According to r2SCAN meta-GGA, NWZr in No. 156 has an E_f of -0.69 eV per atom.
At the r2SCAN meta-GGA level, HfMoSi in P3m1 shows an elastic constant C13 of 128.9 GPa, an elastic constant C33 of 247.7 GPa, an elastic constant C44 of 77.53 GPa, an intraband plasma frequency ω_p (isotropic average) of 3.941 eV, a basal-plane Drude plasma energy ħω_p of 4.289 eV and a ħω_p,c of 3.130 eV.